Simulation summary

Within PET-OMat-S (machine-learned potential), ordered Sn$_{0.75}$Ge$_{0.25}$O$_2$ (C2/m) (+3% biaxial strain in the (001) plane) is found to have a strain energy E$_s$ of 16.56 meV atom⁻¹ and a direction-averaged in-plane stress σ$_{ip}$ (positive for tension) of 7.351 GPa. Nb$_3$WO$_8$ (C2/m) (-0.75% uniaxial strain along [010]) was studied in PBEsol, where its strain energy E$_s$ equals 0.611 meV atom⁻¹ and its uniaxial tensile stress (negative in compression) equals -2.289 GPa.